Crystal  Case  Theory  Remark  Energy change of reaction from isolated reactants to adsorbed products [eV]  Reaction energy including product desorption, relative to the separated reactants [eV]  Reaction energy for desorption of the gaseous product [eV]
amorphous HfO2 with 6.7 OH per nm², carrying the product of O-H* + Ru(PhEt)(Et-chd) → O-Ru(PhEt)(Et-chd·H)*  reaction Ru(PhEt)(Et-chd·H)* + H2 → Ru(Et-chd·H)(H2)* + PhEt (with further changes of bonds), 1.19 nm² cell  r²SCAN+rVV10  not checked against measurements; one patch of a glass that a learned potential made; other bonds change too; the precursor's own reaction is doubtful  -0.09  0.01  0.11